Crystal  Space group  Case  Method  Remark  D(E) averaged from about 0.2 eV below to about 0.2 eV above EF [states/eV per atom]
CuInSn (110) surface  F-43m  4.5 Å thick film  DFT-PBEsol  doubtful  0.366